First-principles data

thermal ALD growth of iridium on Ir(111) using Ir(acac)(CO)2–O2–H2 cycles, doses: 10 Pa for 2 s then 100 Pa for 10 s then 100 Pa for 10 s, with 5 s purges, acac: acetylacetonate by a mean-field microkinetic model on RPBE//rev-vdW-DF2 (worse than guessing on published processes) (remark: this model missed its lab check; the model has no sink for the precursor's carbon, so any that stays limits growth; etching; that may be false, as this functional puts deposition too far uphill; etching may be this functional's error) => net Ir growth per cycle (100 °C) -40 atoms/nm², net Ir growth per cycle (200 °C) -1300 atoms/nm², net Ir growth per cycle (300 °C) -12000 atoms/nm², net Ir growth per cycle (400 °C) -49000 atoms/nm²
formation of the CHFCHCF2⁺ fragment ion via e⁻ + CF3CH=CHF → CHFCHCF2⁺ + F + 2e⁻ in the gas phase, parent molecule: (E)-1,3,3,3-tetrafluoropropene by PBE0-D3(BJ)//ωB97X-D3(BJ) => thermochemical threshold energy at 0 K 12.35 eV
tetragonal Si2W [I4/mmm, tetragonal], vacancy-assisted Sn migration, substitutional on the Si site, paired with V_Si by DFT-r2SCAN => Bader charge of Sn (in the lowest state) 0.16 e, magnetic moment of Sn (in the lowest state) 0.0 μB, relaxation volume (in the lowest state) 6.7 Å³, shortest Sn-W distance (in the lowest state) 2.67 Å, shortest Sn-Si distance (in the lowest state) 2.76 Å
polar orthorhombic (space group No. 29) ZrO2 co-substituted with Al (3.12% of cation sites) and Ga (3.12% of cation sites) plus compensating O-site vacancies (1.56% of O sites), stress-free, one Zr30AlGaO63 SQS, monodomain, 1 = long axis, 3 = polarization direction with fluorite as the nonpolar reference by DFT-HSE06 (remark: not checked against measurements) => piezoelectric constant d31 -4.0 pm/V, piezoelectric constant d32 -3.3 pm/V, piezoelectric constant d15 -4.8 pm/V, piezoelectric constant d24 14.1 pm/V
gaseous ReI3, name: rhenium triiodide by ωB97M-V//ωB97X-D3(BJ) => change in the cation's energy on relaxing from the neutral's geometry -0.36 eV, change in the anion's energy on relaxing from the neutral's geometry -0.51 eV
bare copper(111), bis(ethylcyclopentadienyl)ruthenium adsorbed on a full inhibitor layer of HCOOH (bound by HCOOH → CHO2* + ½ H2; 6.7 per nm²), lateral cell area: 1.48 nm² by transition-state theory on r²SCAN+rVV10 (remark: not checked against measurements; with estimated vibrations) => Arrhenius activation energy of molecular desorption (250 °C) 0.87 eV, log10 of the prefactor of molecular desorption in s⁻¹ (250 °C) 18.2, log10 of the rate constant of molecular desorption in s⁻¹ (150 °C) 7.8, log10 of the rate constant of molecular desorption in s⁻¹ (250 °C) 9.8, log10 of the rate constant of molecular desorption in s⁻¹ (350 °C) 11.2
the gas-phase ion-pair formation e⁻ + RuH(CO)3 → RuH(CO)2⁻ + CO⁺ + e⁻ by r²SCAN-D4//ωB97X-D3(BJ) (remark: not checked against measurements) => thermochemical threshold energy at 0 K 13.82 eV
the reaction Al(C2H5)F* → Al(C2H5)* + F* on Al/Ir-terminated IrAl(110) by RPBE//rev-vdW-DF2 => activation barrier from the adsorbed reactant 0.78 eV
aqueous conversion of [Ga(HP2O7)(OH)(H2O)3]⁻ (octahedral, singlet, ligand bound by 2 phosphoryl O, protonated at phosphoryl O) to [Ga(H2P2O7)(OH)2(H2O)2]⁻ (octahedral, singlet, ligand bound by 2 phosphoryl O, protonated at phosphoryl O ×2), balanced by liquid water; ligand, in any protonation state: pyrophosphate by r²SCAN-D4/SMD//B3LYP-D4 with no outer waters (remark: not checked against measurements) => standard Gibbs energy change at 25 °C 0.1 kJ/mol
gas-phase ion-pair formation e⁻ + Rh(chd) → Rh⁻ + chd⁺ + e⁻, chd: 1,3-cyclohexadiene by ωB97M-V//ωB97X-D3(BJ) (remark: not checked against measurements; an atom's spin-orbit lowering may be too small) => thermochemical threshold energy at 0 K 8.92 eV
freestanding ZrO2 membrane with (011) faces and 8 cation layers, derived from the polar oIII polymorph (Pca2_1), polar axis [001], NH occupying surface O sites at a coverage of 3 per 38 Å² on each face by r²SCAN+rVV10 (remark: not checked against measurements; includes the effect of the field from its faces' net charge; it may have no barrier to the lower form; rough, as the bare film leaves this phase; only metastable) => energy change from the bare film (per O replaced by NH, taking up NH3 and giving off H2O, negative if favorable) 1.269 eV
rhombohedral GaInO4Zn [R3m, rhombohedral], substitutional Bi impurity at the Ga site (Bi_Ga) by DD-RSH-CAM (remark: spin-orbit coupling matters here, and is left out; the host's gap may be too wide) => transition level above valence band (+2/+1) 2.37 eV, transition level below conduction band (+2/+1) 2.10 eV, transition level above valence band (+1/0) 2.68 eV, transition level below conduction band (+1/0) 1.79 eV
wurtzite AlN co-doped with Ga (4.17% of cation sites) and Y (4.17% of cation sites), 0 GPa, Al44Ga2Y2N48 quasirandom supercell, single configuration by r²SCAN+rVV10 => static permittivity perpendicular to c (at fixed strain) 8.19, static permittivity along c (at fixed strain) 9.66
isolated neutral Ar–Mo atom pair, lowest-lying state found, central collision (b = 0), energy in the centre-of-mass frame by scalar-relativistic ωB97M-V (remark: not checked against measurements) => distance of closest approach (at 1 eV) 2.352 Å, distance of closest approach (at 3 eV) 1.989 Å, distance of closest approach (at 10 eV) 1.652 Å, distance of closest approach (at 30 eV) 1.362 Å, distance of closest approach (at 100 eV) 1.053 Å, distance of closest approach (at 300 eV) 0.807 Å
gas-phase reaction SiCl3(NHiPr) → SiCl3(NH2) + propene by ωB97M(2)//PBE0-D3(BJ) (remark: not checked against measurements) => reaction enthalpy at 298 K 75.9 kJ/mol
gas-phase dissociative ionization e⁻ + W(NtBu)2(NMe2)2 → W(NtBu)2(NMe2)⁺ + NMe2 + 2 e⁻ by B2GP-PLYP-D3(BJ)//ωB97X-D3(BJ) (remark: not checked against measurements) => thermochemical threshold energy at 0 K 10.07 eV
orthorhombic AlHf [Cmcm, orthorhombic], vacancies created by randomly removing Hf atoms, concentration 12% on the hafnium sublattice, 6.2 per 100 sites overall by LDA on PBEsol geometries => density of states at the Fermi level 0.67 states/(eV atom)
amorphous SiO2 with 4.1 OH per 100 Å² of surface, reaction FC6H4NH2 → C6H5FN* + H* (by N-H scission, opening one of the surface's Si-O bonds), lateral cell area: 1.45 nm² by rev-vdW-DF2//r²SCAN+rVV10 (remark: r2SCAN+rVV10 missed its lab check on barriers; one patch of a glass that a learned potential made; the slab has a lower form) => activation barrier (from the adsorbed state) 1.81 eV, transition-state energy (relative to the separated reactants) 0.74 eV
clean Si(001)-2×1, with one C atom in the nearest like top site that isn't bonded to the site, reaction PH3(g) → PH2* + H* (dissociative adsorption) at the two atoms of one dimer (bare Si and bare Si), 2.36 nm² cell by rev-vdW-DF2//r²SCAN+rVV10 (remark: not checked against measurements) => adsorption energy before reaction (negative if bound) -1.11 eV, reaction energy (from the separated reactants to the product) -2.16 eV
Si2CN4 [Aea2], interstitial Li by DD-RSH-CAM (remark: this charge state isn't settled) => distance from the Li atom to its nearest neighbour, N (charge -1) 1.90 Å, distance from the Li atom to its nearest neighbour, N (charge -2) 2.08 Å, distance from the Li atom to its nearest neighbour, N (charge -3) 2.07 Å, distance from the Li atom to its nearest neighbour, N (charge -5) 2.04 Å
Au2Al [Pnma], r2SCAN structure, axes b < a < c by r²SCAN + spin-orbit coupling + Boltzmann transport with a constant relaxation time (remark: the same calculation in r2SCAN missed its lab check on Hall coefficients for a constant mean free path) => ordinary weak-field Hall coefficient at 295 K (negative if electron-like) (field along a) 1.51 ×10⁻¹⁰ m³/C, ordinary weak-field Hall coefficient at 295 K (negative if electron-like) (field along b) 0.402 ×10⁻¹⁰ m³/C, ordinary weak-field Hall coefficient at 295 K (negative if electron-like) (field along c) 2.95 ×10⁻¹⁰ m³/C, ordinary weak-field Hall coefficient at 295 K (negative if electron-like) (averaged over directions) 1.62 ×10⁻¹⁰ m³/C
the aqueous equilibrium [La(H2O)9]³⁺ + NO3⁻ ⇌ [La(NO3)(H2O)7]²⁺ + 2 H2O, ligand, in any protonation state: nitrate by PBE0-D3(BJ)/SMD//B3LYP-D4 with 12 explicit outer waters (remark: the same calculation in ωB97M-V/SMD missed its lab check; the method's mean absolute error on like measurements is 2.2 log units) => log10 of the binding constant at 25 °C 5.4
Cl occupying the oxygen site in amorphous 1:1:4 In-Ga-Zn oxide, averaged over sites by DFT-r2SCAN (remark: a learned potential made the glass; not checked against measurements; some of its traps are shallow in r2SCAN, and may ionise in a larger cell) => transition level below conduction band (+1/-1) -0.88 eV
zinc blende GaN with Be on 6.25% of the cation sites and compensating vacancies on 2.08% of the N sites, stress-free, one quasi-random Ga45Be3N47 cell by DFT (LDA) (remark: the same calculation in HSE06 missed its lab check) => calculated band gap (counting any defect levels) 1.23 eV